{"compound": "Sb3AsS6", "space_group": "Pmc21", "system": "temperature: 300, carriers: electrons, doping: 19", "method": "strained cells' stresses (r2SCAN+rVV10)", "input longitudinal modulus for the AMSET calculation [GPa]": 50}
{"compound": "GaInZnO4", "space_group": "C2/m", "system": "temperature: 300, carriers: electrons, doping: 19", "method": "r²SCAN", "input longitudinal modulus for the AMSET calculation [GPa]": 260}
{"compound": "Al7InAg16B8O32", "space_group": "I-4", "system": "temperature: 300, carriers: holes, doping: 19", "method": "r²SCAN", "input longitudinal modulus for the AMSET calculation [GPa]": 208}
{"compound": "Au2Sr4BaO8", "space_group": "I4/mmm", "system": "temperature: 300, carriers: electrons, doping: 19", "method": "r²SCAN", "input longitudinal modulus for the AMSET calculation [GPa]": 151}